Computed values

| crystal | symmetry | system | method | result |
|---|---|---|---|---|
| Bi2Se2S | Pnma | - | r²SCAN+rVV10 | cell volume per atom 27 Å3/atom |
| NbMnSi (11-21) | P-62m | top layer 2 Si, then 2 Nb and, on the other side, top layer MnSi, then Nb | r2SCAN meta-GGA | average surface energy of the two slab faces 2.23 J/m²; mean tensile surface stress averaged over in-plane directions 1.4 N/m |
| ZnSe0.255S0.745 | F-43m | random mixed crystal | HSE06 hybrid DFT | calculated band gap 3.0 eV |
| K2AgAs3Se6 | P2_1/c | Ge dopant on an As site (GeAs), site 4e, (x, y, z) = (0.39, 0.17, 0.51), μ limit with the lowest defect E_form | r²SCAN+rVV10 with HSE06 band edges | E_f(q = +1, EF = E_VBM) 0.55 eV; E_f(q = 0, EF = E_VBM) 0.89 eV; E_f(q = -1, EF = E_VBM) 1.64 eV |